Relaxed structures from a DFT study of a free-standing 0.82 nm diameter [10-10] nanowire of NbSi2 (P6222); 30 atoms per repeat

They can include metastable forms, forms that only their symmetry keeps from distorting, and reference structures, such as a clean host or a free molecule. Many lattices were held, and may come from another functional.

A wire (10 Nb and 20 Si atoms), relaxed in PBEsol:
30
Lattice="8.3246 0 0 0 18 0 0 -9 15.5885" pbc="T F F"
Si 6.825 3.389 4.497
Si 5.661 5.611 4.497
Nb 4.156 3.383 4.638
Si 1.447 3.452 4.574
Si 2.715 5.548 4.574
Nb 0.006 5.617 4.638
Si 7.708 2.237 6.645
Si 4.779 6.763 6.645
Si 4.856 2.133 6.71
Nb 2.089 2.214 6.743
Si 0.638 4.424 6.713
Si 3.525 4.576 6.713
Nb 2.073 6.786 6.743
Si 7.63 6.867 6.71
Nb 6.243 4.5 6.793
Nb 6.236 2.214 8.846
Nb 2.081 4.5 8.795
Nb 6.251 6.786 8.846
Si 3.468 2.133 8.878
Si 0.617 2.237 8.944
Si 7.687 4.424 8.876
Si 4.8 4.576 8.876
Si 3.545 6.763 8.944
Si 0.694 6.867 8.878
Nb 4.169 3.383 10.95
Si 6.877 3.452 11.015
Si 5.61 5.548 11.015
Nb 8.318 5.617 10.95
Si 1.499 3.389 11.092
Si 2.663 5.611 11.092

A wire (10 Nb and 20 Si atoms), relaxed in r2SCAN:
30
Lattice="8.3246 0 0 0 18 0 0 -9 15.5885" pbc="T F F"
Si 6.823 3.39 4.49
Si 5.664 5.61 4.49
Nb 4.155 3.379 4.631
Si 1.471 3.455 4.561
Si 2.691 5.545 4.561
Nb 0.007 5.621 4.631
Si 7.708 2.225 6.635
Si 4.779 6.775 6.635
Si 4.84 2.117 6.719
Nb 2.075 2.195 6.748
Si 0.626 4.411 6.705
Si 3.536 4.589 6.705
Nb 2.087 6.805 6.748
Si 7.647 6.883 6.719
Nb 6.243 4.5 6.8
Nb 6.249 2.195 8.84
Nb 2.081 4.5 8.788
Nb 6.238 6.805 8.84
Si 3.485 2.117 8.87
Si 7.699 4.411 8.883
Si 4.788 4.589 8.883
Si 0.678 6.883 8.87
Si 0.616 2.225 8.953
Si 3.546 6.775 8.954
Nb 4.169 3.379 10.957
Si 6.854 3.455 11.027
Si 5.633 5.545 11.027
Nb 8.318 5.621 10.957
Si 1.502 3.39 11.099
Si 2.661 5.61 11.099

A wire (10 Nb and 20 Si atoms, net moment 0.9 μB), relaxed in r2SCAN:
30
Lattice="8.3246 0 0 0 18 0 0 -9 15.5885" pbc="T F F"
Si 6.823 3.39 4.49
Si 5.664 5.61 4.49
Nb 4.155 3.379 4.631
Si 1.471 3.455 4.561
Si 2.691 5.545 4.561
Nb 0.007 5.621 4.631
Si 7.708 2.225 6.635
Si 4.779 6.775 6.635
Si 4.84 2.117 6.719
Nb 2.075 2.195 6.748
Si 0.626 4.411 6.705
Si 3.536 4.589 6.705
Nb 2.087 6.805 6.748
Si 7.647 6.883 6.719
Nb 6.243 4.5 6.8
Nb 6.249 2.195 8.84
Nb 2.081 4.5 8.788
Nb 6.238 6.805 8.84
Si 3.485 2.117 8.87
Si 7.699 4.411 8.883
Si 4.788 4.589 8.883
Si 0.678 6.883 8.87
Si 0.616 2.225 8.953
Si 3.546 6.775 8.954
Nb 4.169 3.379 10.957
Si 6.854 3.455 11.027
Si 5.633 5.545 11.027
Nb 8.318 5.621 10.957
Si 1.502 3.39 11.099
Si 2.661 5.61 11.099
